DD-PBE0 gives interstitial H in amorphous In-Hf-O with an In/Hf atomic ratio of 5/1 (sample of 18 electron-trapping sites, Fermi energy at the conduction band edge) (remark: a learned potential made the glass; not checked against measurements) a proportion of sites with a stable charge of +1 of 94 % and a proportion of sites with a stable charge of -1 of 6 %.